Simulation summary

Formula	System	Method	Remark	Result
adsorbate-free Ru(0001) surface	ordered monolayer of the thiol C11H22S (R-SH → RS* + ½ H2, R = undec-10-enyl), 4.54 molecules per nm², 2 per cell	optB88-vdW on rev-vdW-DF2 geometries	this kind of calculation missed its lab check; such changes were mostly too negative; noisy by about 0.05 eV	change in work function on coating -1.64 eV
iPrOH adsorbed on hydroxylated α-Al2O3(0001), with 15.3 bridging OH per nm²	coverage 0.73 per nm², intact	rev-vdW-DF2//r2SCAN+rVV10	not checked against measurements	adsorption energy (negative if bound) -0.77 eV
low-density non-crystalline InGaZnO4 (mass density 5.53 g/cm³)	O atom (bonded to 2 In and 2 Zn; 3.43 Å from the defect) at interstitial H (charge +1; as a hydroxyl; nearest metals Zn at 2.4 Å, In at 2.6 Å, In at 2.7 Å, Ga at 2.9 Å and In at 3.4 Å)	LAK on r2SCAN geometries	such values missed their lab check; a learned potential made the glass; includes a lasting rearrangement of the glass	quadrupole coupling C_Q of ¹⁷O -1.34 MHz
breaking of the silicon-hydrogen bond in Si(GeH3)(OH)2-H (a molecular model of SiGe) by the F⁻ ion in water	3 further explicit waters, etchant at 1 mol/L, an alternative to the lowest path found, associative path	ωB97M-V/C-PCM//B3LYP-D4	this method missed its lab check	Gibbs energy barrier at 25 °C (largest rise from the reactants or any minimum reached first) 63.7 kJ/mol
Al-substituted Ga0.75Sc0.25N in the rocksalt structure (Al cation-site fraction 50%)	stress-free, one quasi-random Al24Sc12Ga12N48 cell	LDA	-	lattice constant a 4.178 Å
adsorbed CH3C(CH)CH on Si-terminated Mo3Si(110)	-	RPBE//rev-vdW-DF2	the same calculation in rev-vdW-DF2 missed its lab check	formation energy (against CH4(g) and H2(g)) 4.44 eV
Si(100)-(2×1), with one H on each dimer atom	recoil ejection of Si from the surface, kick along the outward normal to the Si atom, which has 4 Si-Si bonds to the surface and lies 2.61 Å below the highest atom, 1.18 nm² cell at 0 K, one trajectory after a recoil of 12.36 eV	r2SCAN molecular dynamics	-	kinetic energy of the Si along the normal (at 55.06 fs) 2.92 eV; kinetic energy of the Si along the normal (at 67.73 fs) 1.95 eV; kinetic energy of the Si along the normal (at 83.13 fs) 1.14 eV; kinetic energy of the Si along the normal (at 105.13 fs) 0.51 eV; kinetic energy of the Si along the normal (at 140.33 fs) 0.13 eV
sinoite (Si2N2O)	O_N center, charge 0, spin 1/2, about C1 symmetry, nucleus: O with 2 Si at 1.63 Å, part of the defect, 2.9 Å from the atom with the most spin	HSE06	this charge is never the stable one	principal ¹⁷O hyperfine value (smallest in size) 0.22 MHz; principal ¹⁷O hyperfine value (middle in size) 0.24 MHz; principal ¹⁷O hyperfine value (largest in size) -0.25 MHz; core-polarization part of the isotropic ¹⁷O hyperfine coupling -0.02 MHz
[001] symmetric tilt Σ13(320) boundary of fcc Ir	-	r2SCAN + Landauer transport	this method missed its lab check	specific resistance 0.336 fΩ m²; mean electron reflection probability 40.7 %; Landauer conductance per area 1.210 ×10¹⁵ S/m²
clean c-TaN(100) with a distorted structure	C atom (bonded to H and 2 C, and to Ta of the surface) of intact adsorbed acetylacetone (enol), coverage 0.65 per nm²	RPBE ΔSCF on r2SCAN+rVV10 geometries	not checked against measurements; the thin slab distorts; the surface is metastable, as it has a lower form; the slab is probably too thin, so it may be 0.4 eV off; at best metastable, as a reacted form is lower	core-level C 1s binding-energy shift (relative to C bonded to H and 2 C in gaseous Hacac, after adding the adsorbate-free surface's work function) -2.18 eV
the aqueous equilibrium [Zn(C3H2O4)(H2O)4] + C3H2O4²⁻ ⇌ [Zn(C3H2O4)2(H2O)]²⁻ + 3 H2O	ligand, in any protonation state: malonate	ωB97M-V/C-PCM//B3LYP-D4 with no outer waters	the same calculation in ωB97M-V/SMD missed its lab check	log10 of the binding constant at 25 °C 15.6
rhombohedral MoS2	Ti_Mo center	r2SCAN+rVV10	the spin is unsure	unpaired electrons (charge -1) 1; unpaired electrons (charge -2) 0.0; local moment on the Ti atom (charge -1, in its PAW sphere) 0.11 μB